{"formula": "hexagonal MgCaSi", "sg": "#187", "case": "(11-20) slab, 9.1 Å film", "xc": "vdW-DF-C09", "work function Φ [eV]": 3.31}
{"formula": "orthorhombic TiSiGe", "sg": "#22", "case": "(110) slab, 8.4 Å film", "xc": "PW91", "work function Φ [eV]": 4.04}
{"formula": "tetragonal NiFe4", "sg": "#87", "case": "(110) slab, 9.0 Å film", "xc": "GGA-PBE", "work function Φ [eV]": 4.03}
{"formula": "tetragonal Fe2KAs2", "sg": "#139", "case": "(101) slab, 7.2 Å film", "xc": "PW91", "work function Φ [eV]": 4.03}
{"formula": "Ga2InAu2", "case": "film, in (0001) orientation,, about 13 Å thick (on the ordered crystal's own axes), with Sn for the outermost Ga", "xc": "r2SCAN meta-GGA", "work function Φ [eV]": 4.24}
{"formula": "W4Mo", "sg": "Fmmm", "case": "(010) surface, 6.7 Å film", "xc": "r2SCAN meta-GGA", "work function Φ [eV]": 4.90}
{"formula": "TaMoSe4", "case": "As substituting for Se (next to 1 Mo and 2 Ta) in a sheet, 1 in 24", "xc": "r2SCAN meta-GGA", "work function Φ [eV]": 5.57}
{"formula": "orthorhombic GeC", "sg": "#44", "case": "ultrathin sheet, 2 layers", "xc": "vdW-DF-cx", "remark": "doubtful", "work function Φ [eV]": 5.05}
{"formula": "AlMnGe", "case": "film, in (100) orientation,, about 10 Å thick, with Cr for the outermost Mn", "xc": "r2SCAN meta-GGA", "work function Φ [eV]": 4.62}
{"formula": "MgIn5", "sg": "P-62m", "case": "(10-10) surface, 15.1 Å film", "xc": "AM05", "work function Φ [eV]": 3.66}
{"formula": "NiAs-type CrTe", "sg": "P63/mmc", "case": "(11-20) surface, 8.1 Å film", "xc": "GGA-PBEsol", "work function Φ [eV]": 4.30}
{"formula": "WMoSi4", "sg": "C2/m", "case": "(110) surface, 6.0 Å film", "xc": "GGA-PBE", "work function Φ [eV]": 4.93}
{"formula": "corundum-type V2O3", "sg": "R-3c", "case": "(0001) surface, 7.2 Å film", "xc": "GGA-PBE", "work function Φ [eV]": 3.27, "expt.": "V2O3 (R-3c): work function 4.9 eV (average for clean surface)"}
{"formula": "C40 TaSi2", "case": "(0001) slab, 8.7 Å film", "xc": "PW91", "work function Φ [eV]": 4.04, "expt.": "TaSi2 (P6222): work function 4.71 eV (298 K)"}
{"formula": "ordered PtGe0.5Si0.5", "case": "film, in (001) orientation,, about 11 Å thick (on the ordered crystal's own axes), with Sn for the outermost Si", "xc": "GGA-PBEsol", "work function Φ [eV]": 4.37}
{"formula": "L12 Fe3Pd", "sg": "Pm-3m", "case": "(111) surface, 6.4 Å film", "xc": "vdW-DF", "work function Φ [eV]": 4.63}
{"formula": "Ti3Pb", "sg": "P63/mmc", "case": "(0001) surface, 9.5 Å film", "xc": "GGA-PBE", "work function Φ [eV]": 4.31}
{"formula": "rhombohedral SbVN2Cl2", "sg": "#160", "case": "ultrathin sheet, 2 layers", "xc": "vdW-DF-C09", "remark": "doubtful", "work function Φ [eV]": 5.63}
{"formula": "AlMoB MAB phase", "case": "(001) slab, 6.2 Å film", "xc": "WC", "work function Φ [eV]": 4.21}
{"formula": "monoclinic SnNbS4", "sg": "#10", "case": "ultrathin sheet, 1 layer", "xc": "r2SCAN+D3(BJ)-ATM", "work function Φ [eV]": 5.74}
{"formula": "rhombohedral La2CCl", "sg": "#166", "case": "(11-20) slab, 7.6 Å film", "xc": "GGA-PBE", "work function Φ [eV]": 1.44}
{"formula": "MgI2", "case": "Te_I in a sheet, 1 in 24", "xc": "GGA-PBEsol", "work function Φ [eV]": 6.00}
{"formula": "CuAl", "case": "film, in (11-20) orientation,, about 8 Å thick", "xc": "r2SCAN meta-GGA", "work function Φ [eV]": 4.20}
{"formula": "half-Heusler YNiBi", "sg": "F-43m", "case": "(110) surface, 11.3 Å film", "xc": "GGA-PBEsol", "work function Φ [eV]": 3.65}
{"formula": "ordered Sn0.5Ge0.5O2", "case": "film, in (100) orientation,, about 10 Å thick ({110} on the underlying tetragonal axes), with S for the outermost O", "xc": "PBE+D3(BJ)", "work function Φ [eV]": 5.67}
{"formula": "monoclinic SnZrS2Se2", "sg": "#10", "case": "ultrathin sheet, 2 layers", "xc": "PBE+D3(BJ)", "work function Φ [eV]": 6.11}
{"formula": "PdNb2S6", "case": "sheet", "xc": "GGA-PBE", "work function Φ [eV]": 5.59}
{"formula": "hexagonal Au2PtIr", "sg": "#187", "case": "(11-20) slab, 4.1 Å film", "xc": "GGA-PBE", "work function Φ [eV]": 5.05}
{"formula": "IrPtGeSi", "sg": "Pmn21", "case": "(100) surface, 3.6 Å film", "xc": "vdW-DF2", "work function Φ [eV]": 4.86}
{"formula": "cubic Ga2PdLi", "sg": "#225", "case": "(110) slab, 4.4 Å film", "xc": "rev-vdW-DF2", "work function Φ [eV]": 4.11}
{"formula": "NbSSe", "case": "P_Se in a sheet, 25% P", "xc": "r2SCAN meta-GGA", "remark": "doubtful", "work function Φ [eV]": 6.17}
{"formula": "beta-MoSi2", "case": "(0001) slab, 13.1 Å film", "xc": "r2SCAN meta-GGA", "work function Φ [eV]": 4.11, "expt.": "MoSi2 (I4/mmm): work function 4.5 eV"}